Within r²SCAN, Mg8In2Sn (C2/m) is found to have a spectral width of the indefinite-permittivity range of 0.00 eV and a mean imaginary dielectric constant ε₂ due to interband transitions at wavelengths of 800 to 2500 nm of 63.

Within r²SCAN, Ta2Nb2Pd (I4/mmm) is found to have a spectral width of the indefinite-permittivity range of 0.00 eV and a mean imaginary dielectric constant ε₂ due to interband transitions at wavelengths of 800 to 2500 nm of 61.

YCo2Ga3 (P6/mmm) was studied in r²SCAN, where its spectral width of the indefinite-permittivity range equals 0.00 eV and its mean imaginary dielectric constant ε₂ due to interband transitions at wavelengths of 800 to 2500 nm equals 38.

Within r²SCAN, La2PdCuAs2O2 (P-4m2) is found to have a spectral width of the indefinite-permittivity range of 1.19 eV and a mean imaginary dielectric constant ε₂ due to interband transitions at wavelengths of 800 to 2500 nm of 5.3.

Within r²SCAN, Yb2Pt (Pnma) is found to have a spectral width of the indefinite-permittivity range of 0.00 eV and a mean imaginary dielectric constant ε₂ due to interband transitions at wavelengths of 800 to 2500 nm of 37.

Within r²SCAN, Y3Mg3AgGa2 (P-62m) is found to have a spectral width of the indefinite-permittivity range of 0.00 eV and a mean imaginary dielectric constant ε₂ due to interband transitions at wavelengths of 800 to 2500 nm of 32.

SrNi5Zn7 (Imm2) was studied in r²SCAN, where its spectral width of the indefinite-permittivity range equals 0.00 eV and its mean imaginary dielectric constant ε₂ due to interband transitions at wavelengths of 800 to 2500 nm equals 44.

Within r²SCAN, Sc3Zr3RuTe2 (P-62m) is found to have a spectral width of the indefinite-permittivity range of 0.00 eV and a mean imaginary dielectric constant ε₂ due to interband transitions at wavelengths of 800 to 2500 nm of 43.